We ran r²SCAN on an ordered alloy formed by replacing 1 out of every 16 Si atoms with In in silicon in Fd-3m (neutral Si15In supercell, space group F-43m, (111)[11-2] shear, all other stress components relaxed) and found that its ΔV/V_0 at shear strain γ = 1.4% is 0.0 %, its ΔV/V_0 at shear strain γ = 3.5% is 0.0 %, its ΔV/V_0 at shear strain γ = 7% is -0.1 %, its ΔV/V_0 at shear strain γ = 10.5% is -0.3 %, its ΔV/V_0 at shear strain γ = 14% is -0.6 % and its ΔV/V_0 at shear strain γ = 17.5% is -1.0 %.

When an inhibitor layer of ethanol (bound by EtOH → C2H5O* + ½ H2) on TiN(100) (clean surface) (1.78 nm² periodic slab model) is calculated with RPBE//r2SCAN+rVV10 (remark: r2SCAN+rVV10 missed its lab check on layers' densities and losses; its electronic state is in doubt), the ΔE per molecule added, θ = 2.2 → 2.8 nm⁻² is -0.56 eV, the ΔE per molecule added, θ = 2.8 → 3.9 nm⁻² is -0.54 eV and the ΔE per molecule added, θ = 6.7 → 7.3 nm⁻² is 1.79 eV.

We ran transition-state theory on r2SCAN+rVV10 on one Cl2 molecule in amorphous-phase SiO2 (at one cell's limiting aperture, a ring window of 9 Si and 9 O atoms, centered 2.13 Å from the closest atom of the undeformed glass, nearest contact Cl–O 2.70 Å) (remark: not checked against measurements; a learned potential made the glass; uncertain by an order of magnitude or more; a real film may be far more permeable) and found that its log10 of that cell's dilute-gas permeability in mol/(m s Pa) at 200 °C is -31.5, its log10 of that cell's dilute-gas permeability in mol/(m s Pa) at 400 °C is -26.9 and its log10 of that cell's dilute-gas permeability in mol/(m s Pa) at 900 °C is -22.1.

We ran HSE06 on r2SCAN geometries on a Zn atom (bonded to 4 O; 3.60 Å from the defect) at an O vacancy holding one H (charge +1; as H on metal; the missing O was bonded to 1 In and 3 Zn; nearest metals Zn at 2.0 Å, Zn at 2.0 Å, In at 2.4 Å, Zn at 2.4 Å and Zn at 3.2 Å) in amorphous In-Zn oxide (In:Zn = 1:3) (remark: such values missed their lab check; a learned potential made the glass; the sign means little, as η is near 1) and found that its nuclear quadrupole coupling constant C_Q of ⁶⁷Zn is -16.6 MHz.

When the ionizing collision of an electron with a free SbH2I molecule producing SbHI + H⁺ + 2e is calculated with PBE0-D3(BJ)//ωB97X-D3(BJ) (remark: not checked against measurements), the thermochemical reaction threshold ΔE(0 K) is 16.21 eV.

We ran HSE06 on r2SCAN geometries on a Zn atom (bonded to 4 O; 3.45 Å from the defect) at an O vacancy (charge +2; the missing O was bonded to 1 Ga and 2 Zn; nearest metals Zn at 2.4 Å, Ga at 2.5 Å, Zn at 2.7 Å, Zn at 3.0 Å and Zn at 3.4 Å) in amorphous multicomponent oxide with In, Ga and Zn cations in a mole ratio of 5:1:3 (remark: such values missed their lab check; a learned potential made the glass; includes a lasting rearrangement of the glass) and found that its nuclear quadrupole coupling constant C_Q of ⁶⁷Zn is 25.8 MHz.

When the complex formed by a C-for-N substitution and a Si-for-Al substitution in wurtzite aluminum nitride in P6_3mc (most stable geometry for each charge state) is calculated with DD-r2SCAN (remark: the pair may not be bound; not checked against measurements), the Ω_rel for q = +2 with E_F at the valence-band maximum is 2.3 Å^3, the relaxation volume at charge +2, Fermi level at the bottom of the conduction band is 16.3 Å^3, the dE_f/dε_∥ ((001) biaxial strain, tension positive, charge state +2, E_F = E_VBM) is 122 meV/%, the lowest slope of formation energy vs. tensile strain among defect orientations, uniaxial stress along [100], charge +2, Fermi level at the valence band maximum is 20 meV/% and the maximum strain derivative of the defect formation energy over orientations, uniaxial tension along [100], charge state +2, Fermi level at the VBM is 91 meV/%.

We ran HSE06 ΔSCF on r2SCAN+rVV10 geometries on a surface O atom (bonded to 2 Hf, and to Mo of the adsorbate; 0.3 Å below the adsorbate-free surface's top heavy atom) beside intact adsorbed MoO2Cl2 on fluorinated monoclinic HfO2(001), with 7.6 bridging F per nm² (coverage 0.95 per nm²) (remark: its lab check passed, but had no case like this; one of several forms of this termination; the surface is metastable, as it has a lower form; partly dissociated, with a bond stretched by over 18%) and found that its O 1s XPS peak position on a binding-energy scale zeroed at the adsorbate-free surface's vacuum level and calibrated with one measured line is 537.07 eV and its ΔE_B(O 1s) relative to the substrate line is 0.59 eV.

When an isolated neutral Al–Cu atom pair (lowest of the calculated electronic states) is calculated with scalar-relativistic r2SCAN, the energy spacing of the two most stable electronic configurations identified at an interatomic distance of 0.5 Å is 0.43 eV, the energy spacing of the two most stable electronic configurations identified at an interatomic distance of 0.6 Å is 0.56 eV, the energy spacing of the two most stable electronic configurations identified at an interatomic distance of 0.7 Å is 0.56 eV, the energy spacing of the two most stable electronic configurations identified at an interatomic distance of 0.8 Å is 0.23 eV, the energy spacing of the two most stable electronic configurations identified at an interatomic distance of 0.9 Å is 0.43 eV and the energy spacing of the two most stable electronic configurations identified at an interatomic distance of 1 Å is 0.02 eV.

We ran r2SCAN+rVV10//rev-vdW-DF2 on RhCp(CO)2 adsorbed on Al/Rh-terminated RhAl(110) (remark: the same calculation in rev-vdW-DF2 missed its lab check) and found that its adsorption energy ΔE_ads (exothermic negative) is -2.98 eV and its energy of formation from Rh(s), CH4(g), H2O(g) and H2(g) is 8.46 eV.

When an In atom (bonded to 6 O at 2.15 to 2.63 Å) in amorphous multicomponent oxide with In, Ga and Zn cations in a mole ratio of 1:1:4 (quenched structure 2, no defects) is calculated with LAK on r2SCAN geometries (remark: such values missed their lab check, which had only other elements; a learned potential made the glass), the ¹¹⁵In nuclear quadrupole coupling constant (C_Q) is 59 MHz.

When an N atom (bonded to 4 Ta at 2.06 to 2.20 Å; in the electrode's outer plane) in a stack of (001)-oriented monoclinic HfO2 between (001)-oriented TaN electrodes is calculated with r2SCAN ΔSCF (remark: atoms' shifts narrowly missed their lab check; one small model of the interface; the stack has a lower, rebuilt form), the N 1s BE (vs. E_F, calibrated to one measured line) is 397.11 eV and the N 1s CLS vs. mean BE inside the electrode is -0.59 eV.

We ran HSE06-D3(BJ)//r2SCAN+rVV10 on the reaction Ga* + Hacnac(g) → Ga(acnac)* + H* (on O) (acnac = 4-iminopent-2-en-2-olate) at a top Ga atom (originally bonded to 3 O) on bare β-Ga2O3(010) (1.37 nm² cell) (remark: not checked against measurements; the surface is metastable, as it has a lower form) and found that its reaction energy of the ligand's uptake is -3.26 eV.

When the reaction Al(iPr-amd)(CH3)2* → Al(CH3)2* + iPr-amd* on Cu(111) (iPr-amd: N,N'-diisopropylacetamidinate) is calculated with rev-vdW-DF2 (remark: this method missed its lab check), the energy barrier for the surface reaction from the adsorbed initial state is 0.85 eV and the E_TS relative to the gas-phase reactant is -0.09 eV.

We ran RPBE//rev-vdW-DF2 on *RuO(CH3)F3 + *H → *RuOF3 + *CH4 on Ru(0001) (remark: a much lower path may exist; the saddle is mainly another motion than the bond's breaking) and found that its barrier height from the separately adsorbed reactants is 1.14 eV.

We ran r²SCAN on an O atom (bonded to 1 Ga and 3 Zn; 4.00 Å from the defect) at interstitial H (charge +1; as a hydroxyl; nearest metals Zn at 2.4 Å, Zn at 2.4 Å, Zn at 2.4 Å, Ga at 2.4 Å and In at 2.7 Å) in amorphous InGaZnO4 with a low mass density of 5.53 g cm⁻³ (remark: such values missed their lab check; a learned potential made the glass) and found that its nuclear quadrupole coupling constant C_Q of ¹⁷O is 4.06 MHz and its electric-field-gradient (EFG) asymmetry η is 0.27.

When the elementary step RuCl2(CO)3* + * → RuCl2(CO)2* + CO* on Al-terminated RuAl(100) is calculated with r2SCAN+rVV10//rev-vdW-DF2 (remark: this method puts whole depositions too far uphill), the energy change of the surface reaction, each species adsorbed on its own is -0.09 eV.

When V_Ta at the Si-terminated (211) surface of CuAl2-type Ta2Si (ideal truncation of the bulk crystal) is calculated with PBEsol + transition-state theory with r2SCAN vibrations (remark: the same calculation in r2SCAN missed its lab check on pure metals' adatoms; another, rearranged cut of this plane is lower; this ideal face wouldn't be stable in equilibrium), the log10[D_d (cm²/s)] across [-111] at T = 300 °C is -29.0, the decimal logarithm of the thickness-weighted surface mass diffusivity δD in cm³/s at 100 °C, across [-111], in the stoichiometric crystal is -56.3, the decimal logarithm of the thickness-weighted surface mass diffusivity δD in cm³/s at 300 °C, across [-111], in the stoichiometric crystal is -40.3 and the decimal logarithm of the thickness-weighted surface mass diffusivity δD in cm³/s at 400 °C, across [-111], in the stoichiometric crystal is -35.8.

We ran RPBE//rev-vdW-DF2 on the dissociation of adsorbed HCO into adsorbed CH and O on Co/Si-terminated CoSi(100) at a preadsorbed Si coverage of 13.7 nm⁻² (periodic surface cell of 1.17 square nanometres) (remark: the surface itself rearranges; the barrier may be far too high, as the path may not begin at the reactant's lowest pose) and found that its energy barrier for the surface reaction from the adsorbed initial state is 1.49 eV.

We ran HSE06 on substitutional C on the Si site near the SiO2/4H-SiC(1-100) interface (2.8 Å into the 4H-SiC from interface 1, at a site bonded to 4 C, Fermi level at the VBM of 4H-SiC, against graphite and Si) (remark: one site in one model; not converged with the cell's size; not checked against measurements) and found that its E_f (q = -2) is 11.00 eV.

When an interstitial Ag atom in β-silicon nitride (at the energy minimum of the migration path) is calculated with HSE06 (remark: not checked against measurements), the Ω_rel for q = +1 with E_F at the valence-band maximum is 4.1 Å^3 and the relaxation volume at charge +1, Fermi level at the bottom of the conduction band is 6.3 Å^3.

When the aqueous conversion of [Ti(NO2)(OH)3(H2O)] (distorted octahedral, singlet, ligand bound by 2 O) to [TiO(NO2)(OH)(H2O)3] (octahedral, singlet, ligand bound by 1 O) (balanced by liquid water; ligand, in any protonation state: nitrite) is calculated with LC-ωPBE-D3(BJ)/SMD//B3LYP-D4 with no outer waters (remark: not checked against measurements), the standard Gibbs free energy change at 25 °C is 22.3 kJ mol⁻¹.

When an interstitial O atom in wurtzite gallium nitride (charge -1, spin 1/2, about Cs symmetry, nucleus: N with 4 Ga at 1.83 to 2.27 Å and 1 O at 2.10 Å, with the most spin) is calculated with HSE06 (remark: this charge is never the stable one), the ¹⁴N HFC principal value A_ii (lowest in magnitude) is -6.67 MHz, the ¹⁴N HFC principal value A_ii (second largest in magnitude) is -6.89 MHz, the largest-magnitude principal component of the nitrogen-14 hyperfine interaction is 89.8 MHz and the core-polarization correction to the ¹⁴N Fermi-contact hyperfine coupling is -33.2 MHz.

We ran r2SCAN+rVV10 on EtNH2 adsorbed on bare Rh(111) (coverage 1.01 per nm², intact) and found that its shortest N-Rh bond length between adsorbate and surface is 2.13 Å and its largest change in carbon-nitrogen bond length on adsorption is 0.021 Å.

When the mean line of the regular O atoms inside the amorphous Al2O3 in a stack of Al2O3 on In3GaZn2O8 (both amorphous) is calculated with PBEsol on HSE06 geometries (remark: one small model of the interface), the RMS deviation of per-atom initial-state O 1s shifts from their mean is 0.40 eV.

When the reaction H2* + O* → OH* + H* on Si-terminated hexagonal MoSi2(10-11) is calculated with RPBE//rev-vdW-DF2, the barrier height from the separately adsorbed reactants is 0.96 eV.

When the reaction Ge2H6(g) + H* → GeH3* + GeH4(g) (exchange with a surface group; the molecule's Ge atom gives one of its own H atoms to the leaving group, and takes the surface's) at a surface Si atom on Si0.5Ge0.5(001) 2×1, H-covered, strained to Si, −2.0% (2.36 nm² simulation cell) is calculated with transition-state theory on r2SCAN+rVV10 (remark: not checked against measurements; a lower path may exist; one random arrangement of the alloy), the log10 of the reaction rate per free site in s⁻¹ from the gas at 1 Torr and 400 °C is -8.3, the log10 of the reaction rate per free site in s⁻¹ from the gas at 1 Torr and 600 °C is -5.7, the log10 of the reaction rate per free site in s⁻¹ from the gas at 1 Torr and 800 °C is -4.0, the log10 of the reaction rate per free site in s⁻¹ from the gas at 1 Torr and 1000 °C is -2.9, the log k (base 10, s⁻¹) referenced to the adsorbed state, T = 400 °C is 0.4 and the log k (base 10, s⁻¹) referenced to the adsorbed state, T = 600 °C is 3.4.

We ran r²SCAN on an O vacancy near the interface of SiO2 on Si(001) under 1.5% biaxial compression (2.7 Å into the amorphous SiO2 from interface 1, at a site bonded to 2 Si) (remark: one site in one model; shallow levels aren't counted) and found that its charge state of lowest formation energy over the whole Si band gap is 0.00 e.

We ran r2SCAN on r2SCAN+rVV10 geometries on a surface Ti atom (bonded to 5 O, and to N of the adsorbate; 1.1 Å below the adsorbate-free surface's top heavy atom) beside the adsorbed product of the step Hf(NMe2)4 → Hf(NMe2)3* + NMe2* on pristine rutile TiO2(110) (surface coverage 0.87 nm⁻²) (remark: the product may have lower forms) and found that its Q_Bader of Ti (ground state) is 2.30 e.

We ran r2SCAN+rVV10 on one NH3 molecule in amorphous SiOC (9 at.% C, no H, modeled as Si42C10O64) (limiting constriction of one cell, 9 Si/2 C/7 O ring, centered 1.71 Å from the closest atom of the pristine network, d_min(N–Si) = 1.90 Å) (remark: the glass is a bond-switching model; for the intact gas, which may also react with the glass) and found that its hopping distance for the barrier crossing is 3.7 Å, its max net atomic shift over the hop (glass atoms only) is 0.5 Å, its hopping barrier for that one jump from its shallower minimum, using coarser settings is 0.58 eV and its energy barrier for that single jump from its lower-energy side at coarser settings is 1.09 eV.

We ran RPBE//rev-vdW-DF2 on an adlayer of vtms on Al-terminated θ-CuAl2(001) (1.83 nm² cell, vtms: vinyltrimethylsilane, SiC5H12) (remark: not checked against measurements; the surface itself rearranges; a forced packing, past saturation) and found that its coverage-averaged adsorption energy at 3.3/nm², per adsorbate, negative when stable is 0.40 eV, its coverage-averaged adsorption energy at 3.8/nm², per adsorbate, negative when stable is 1.01 eV and its coverage-averaged adsorption energy at 4.4/nm², per adsorbate, negative when stable is 1.89 eV.

We ran r2SCAN + T-matrix and Boltzmann transport on a Cd-for-Zn substitution in zinc-blende ZnTe (neutral, defect concentration 1 × 10²⁰ cm⁻³) (remark: this method missed its lab check; a lower structure may have been missed; this charge state may not be the stable one) and found that its mean inverse phonon lifetime at 0.5 THz from the defect mass difference alone is 0.014 ns⁻¹, its mean inverse phonon lifetime at 1 THz from the defect mass difference alone is 0.51 ns⁻¹, its mean inverse phonon lifetime at 1.5 THz from the defect mass difference alone is 9.6 ns⁻¹ and its mean inverse phonon lifetime at 2 THz from the defect mass difference alone is 7.1 ns⁻¹.